* monoclinic HfO2 [P21/c], Nb on Hf's site next to interstitial N: PBE0 (remark: Nb_Hf–N_i(-2) can rearrange into a lower defect; Nb_Hf–N_i can rearrange into a lower defect; N_i(-3) can rearrange into a lower defect; the host may rearrange around N_i(-3); N_i can rearrange into a lower defect) pairing energy for Nb_Hf^{+1} + N_i^{-3} ⇌ (Nb_Hf-N_i)^{-2} (> 0 is attractive) 1.39 eV